Calculated properties

compound, symmetry, system, functional, remark, result
monoclinic BiAlB₂O₆, C2, at 300 K, r2SCAN, -, lattice thermal conductivity (a) 5.7 W/(m K); lattice thermal conductivity (b) 1.9 W/(m K); lattice thermal conductivity (c) 4.0 W/(m K)
orthorhombic ZnCaSrSb₂, Cmc2₁, -, HSE06 + spin-orbit coupling, -, undoped Seebeck coefficient (300 K) -15 μV/K
ZnSn2O5, Cmcm, "Sn on Zn's site, in the growth that favours it most", r2SCAN with HSE06 band edges, further charges may be stable, formation energy with Fermi level at valence band top (charge 0) 0.61 eV
tetragonal Pd₂La₂O₅, P4₂/m, "Zr_La, in the growth that favours it most", r2SCAN with HSE06 band edges, further charges may be stable, formation energy with Fermi level at valence band top (charge +1) 0.15 eV
monoclinic Li₂CuP₂O₇ (lithium copper pyrophosphate), C2/c, at 300 K, r2SCAN, -, frequency below which heat is carried in 100 nm grains (90%) 287 cm-1
tetragonal IrZnSr₂O₆, I4/m, 193Ir Mössbauer effect, r2SCAN, -, quadrupole splitting (Ir) 0.35 mm/s; field gradient Vzz (Ir) 2.24 ×10²¹ V/m²; field gradient's asymmetry (Ir) 0.00
MnBr3, P-1, -, r2SCAN+U+rVV10 shifted to the HSE06 gap, -, direct absorption at 589 nm 36 per μm
orthorhombic OsGdB₂, Pnma, -, r2SCAN, -, quadrupole coupling size (Os) 395 MHz; highest NQR line (Os) 212 MHz; field gradient Vzz (B) 0.24 ×10²¹ V/m²
hexagonal V₃K₅Cl₁₂, P-62m, -, r2SCAN, -, spin wave stiffness 11 meV Å²; exchange stiffness 0.07 pJ/m
rhombohedral Ge₈Te₇Se, R3m, "Se_Ge, site 3a at 0 0 0.5, in the growth that favours it most", r2SCAN+rVV10 with HSE06 band edges, -, formation energy with Fermi level at valence band top (charge 0) 1.42 eV; formation energy with Fermi level at valence band top (charge -2) 1.66 eV
trigonal ZnS (zinc sulfide), P3m1, conduction-band electrons, HSE06 + spin-orbit coupling, -, Seebeck coefficient at 900 K (doping 1e+18 per cm³) -433 μV/K; Seebeck coefficient at 900 K (doping 1e+19 per cm³) -241 μV/K; Seebeck coefficient at 900 K (doping 1e+20 per cm³) -86 μV/K
Y5Co2Ir, I4/mcm, -, r2SCAN, -, field gradient's asymmetry (Co) 0.15; field gradient Vzz (Ir) -19.2 ×10²¹ V/m²; field gradient's asymmetry (Ir) 0.28
K2TlBr3, Immm, -, r2SCAN+rVV10, -, "rms displacement at 298 K (Br, a) 0.176 Å; rms displacement at 298 K (Br, b) 0.177 Å; rms displacement at 298 K (Br, c) 0.175 Å"
tetragonal PtPdRhMo, P4mm, -, r2SCAN, -, field gradient Vzz (Pt) 4.51 ×10²¹ V/m²; field gradient's asymmetry (Pt) 0.00
tetragonal PdFe₂Zr₃, P4/mmm, -, r2SCAN, -, magnon bandwidth 393 meV; fastest magnon speed 19 km/s; slowest magnon speed 12 km/s
tetragonal AgSrTeF, P4/nmm, -, HSE06 + spin-orbit coupling, -, "undoped conductivity over relaxation time (a, 900 K) 2.4e-05 ×10¹⁸ per Ω m s; undoped conductivity over relaxation time (c, 900 K) 1.2e-05 ×10¹⁸ per Ω m s"
tetragonal RuHfSr₃O₇, I4mm, -, r2SCAN, -, Curie temperature 153 K
α-Pt₂Si(100)/hexagonal CuS(0001) interface, -, -, r2SCAN+rVV10, -, work of separation 1.33 J/m²; shortest distance across 2.37 Å; contact potential -0.37 eV
Sc₃RuC₄/In₂AsP(110), -, -, r2SCAN, -, interface energy -0.05 J/m²
tetragonal BiOF(001) deposited on orthorhombic Ca₂Si(001), -, -, r2SCAN+rVV10 with HSE06 band edges, this method missed its lab check, conduction offset (film less substrate) -0.53 eV
SrCaSbF2, I4mm, -, r2SCAN, -, daylight through a 10 nm film 83 %
La2Pt5B, I4mm, -, r2SCAN, -, field gradient Vzz (B) 0.05 ×10²¹ V/m²
wolframite-type gallium tantalate, -, W_Ta, r2SCAN with HSE06 band edges, -, transition level above valence band (+1/0) 3.97 eV; transition level below conduction band (+1/0) 1.17 eV; transition level above valence band (0/-1) 4.43 eV; transition level below conduction band (0/-1) 0.72 eV; transition level above valence band (-1/-2) 4.65 eV; transition level below conduction band (-1/-2) 0.49 eV
Fe3Co5, Imm2, -, r2SCAN + spin-orbit coupling, -, magnetic anisotropy constant 0.013 MJ/m³; magnetic anisotropy energy 0.0009 meV per magnetic atom